The (116) surface of MnCd2Te3 (I-4m2) was studied in r2SCAN, where its ionization potential (IP) equals 5.64 eV.
The (010) surface of Bi2O2S (Pnnm) was studied in r2SCAN+rVV10, where its ionization potential (IP) equals 5.70 eV.
Within r2SCAN, the (0001) surface of ilmenite-type SnMgO3 is found to have an ionization potential (IP) of 6.21 eV.
The (0001) surface of BaRbI3 (R-3) was studied in r2SCAN, where its ionization potential (IP) equals 7.26 eV.
Within r2SCAN, the (001) surface of CaCsPO4 (P21/m) is found to have an ionization potential (IP) of 4.23 eV.
Within r2SCAN+rVV10, the (041) surface of Tl4SI2 (Pbam) is found to have an ionization potential (IP) of 5.01 eV.
Within r2SCAN, the (001) surface of EuSnI4 (P21) is found to have an ionization potential (IP) of 4.11 eV.
Within r2SCAN, the (101) surface of PbLi2GeS4 (I-42m) is found to have an ionization potential (IP) of 5.44 eV.
The (011) surface of NaSCN (Pnma) was studied in r2SCAN+rVV10, where its ionization potential (IP) equals 6.09 eV.
Within r2SCAN, the (010) surface of NaCuS2 (Pnnm) is found to have an ionization potential (IP) of 6.23 eV.
The (100) surface of RuCoSrO5 (C2/c) was studied in r2SCAN, where its ionization potential (IP) equals 5.20 eV.
The (110) surface of SnMnTl2Te4 (I-42m) was studied in r2SCAN+rVV10, where its ionization potential (IP) equals 4.67 eV.
Within r2SCAN, the (100) surface of Cu2GeSe2S (Cmc21) is found to have an ionization potential (IP) of 4.93 eV.
The (110) surface of β-SeO2 was studied in r2SCAN+rVV10, where its ionization potential (IP) equals 7.78 eV.
The (10-11) surface of Ba3P2S8 (P-3m1) was studied in r2SCAN, where its ionization potential (IP) equals 5.41 eV.
The (31-2) surface of AgBi5S8 (C2/m) was studied in r2SCAN, where its ionization potential (IP) equals 4.73 eV.